Crystal; Symmetry; Theory; Calculated excess of the optical onset over the energy gap [eV]; Lowest photon energy with direct absorption coefficient α_dir ≥ 10 μm⁻¹ [eV]; α_dir(589 nm) [per μm]; Theoretical maximum power conversion efficiency of a 0.5 μm thick solar cell from direct absorption [%]
GeTe₃Tl₃; P1̄; r2SCAN+rVV10 shifted to the HSE06 gap; 0.32; 1.70; 21; 24.2
AgF₈Na₂Ru; Cmmm; r2SCAN shifted to the HSE06 gap; 0.00; 1.39; 8.4; 28.2